DFT results

## LaBe2Si2 (I4/mmm)
r2SCAN+rVV10 results
magnetic moment: 0.00 Bohr magnetons per atom

## CaSeO3 (P21/m)
optB86b-vdW results
magnetic moment: 0.00 Bohr magnetons per atom

## Zr2BeN (Cmcm)
r2SCAN+rVV10 results
magnetic moment: 0.00 Bohr magnetons per atom

## CaRuN (calcium ruthenium nitride) (P42/mmc)
r²SCAN results
remark: the magnetic order is undecided
magnetic moment: 0.04 Bohr magnetons per atom

## intermetallic MnFe3Rh4 (R-3m)
r²SCAN results
magnetic moment: 2.29 Bohr magnetons per atom

## K4HfTe3Cl2 (Cmcm)
r2SCAN+rVV10 results
magnetic moment: 0.00 Bohr magnetons per atom

## TeCl2F2 (P-421m)
r2SCAN+D4 results
magnetic moment: 0.00 Bohr magnetons per atom

## AgSbTe2 (P3m1)
HSE06 results
magnetic moment: 0.00 Bohr magnetons per atom

## CsGaSbBr7 (Pnma)
r2SCAN+rVV10 results
magnetic moment: 0.00 Bohr magnetons per atom

## SrBiO2Cl (Cmcm)
r²SCAN results
magnetic moment: 0.00 Bohr magnetons per atom

## BaNbCoAs2 (barium niobium cobalt arsenide) (I-4m2)
r²SCAN results
magnetic moment: 0.00 Bohr magnetons per atom

## Rh2Te3 (rhodium telluride) (R-3)
r²SCAN results
magnetic moment: 0.00 Bohr magnetons per atom

## Tl2Ba2CuO6 (I4/mmm)
PBEsol results
magnetic moment: 0.00 Bohr magnetons per atom

## CaPrCo2O6 (calcium praseodymium cobalt oxide) (R32)
r²SCAN results
remark: 4f moments left out
magnetic moment: 0.35 Bohr magnetons per atom

## AsP (C2/m)
r2SCAN+rVV10 results
magnetic moment: 0.00 Bohr magnetons per atom

## intermetallic YPd (Pm-3m)
r²SCAN results
magnetic moment: 0.00 Bohr magnetons per atom

## SrAsH (Cmcm)
r²SCAN results
magnetic moment: 0.00 Bohr magnetons per atom

## Ti2TaIn (P4/mmm)
r²SCAN results
magnetic moment: 0.00 Bohr magnetons per atom

## intermetallic MgIr2Al2 (I4/mmm)
r2SCAN+rVV10 results
magnetic moment: 0.00 Bohr magnetons per atom

## CsSeO3 (Cc)
r2SCAN+rVV10 results
magnetic moment: 0.00 Bohr magnetons per atom

## Mg2SnO4 (Cmmm)
r²SCAN results
magnetic moment: 0.00 Bohr magnetons per atom

## intermetallic Ra3Au (P-3m1)
r²SCAN results
magnetic moment: 0.00 Bohr magnetons per atom

## RbSn2(PO4)3 (R-3)
r²SCAN results
magnetic moment: 0.00 Bohr magnetons per atom

## Ni3CdBiS2 (nickel cadmium bismuth sulfide) (R-3m)
r²SCAN results
magnetic moment: 0.00 Bohr magnetons per atom